DFT results

At the r²SCAN level, a Zn atom (bonded to 4 O; 3.88 Å from the defect) (the lower in shift of 2 such) at an O vacancy (charge 0; the missing O was bonded to 4 Zn; nearest metals Zn at 1.6 Å, Zn at 1.7 Å, Zn at 1.8 Å, Zn at 2.4 Å and Zn at 3.4 Å) in indium zinc oxide (amorphous, 1 In per 2 Zn) (remark: not checked against measurements; a learned potential made the glass; with the core hole its sign may differ) shows an initial-state Zn 1s core-level binding energy shift relative to the Zn average in the defect-free film of -0.31 eV and an initial-state zinc 1s core-electron binding energy minus that of the same atom without the defect of -0.09 eV.
According to r²SCAN, a Zn atom (bonded to 4 O; 3.46 Å from the defect) at an O vacancy with one H 3.9 Å away (charge -1; as H on metal; the missing O was bonded to 2 Ga and 1 Zn; the metals nearest to the vacant site are Zn at 1.2 Å, Ga at 1.8 Å, Ga at 2.2 Å, Zn at 3.1 Å and Zn at 3.6 Å) in amorphous In-Ga-Zn oxide (In:Ga:Zn = 1:3:2) (remark: not checked against measurements; a learned potential made the glass; metals trap two of the electrons, and in HSE06 such forms are almost never as stable as charge +1; includes a lasting rearrangement of the glass; without the cell's charged background, about 0.2 eV higher per unit of positive charge; with the core hole its sign may differ) has an initial-state Zn 1s core-level binding energy shift relative to the Zn average in the defect-free film of -0.02 eV and an initial-state zinc 1s core-electron binding energy minus that of the same atom without the defect of 0.02 eV.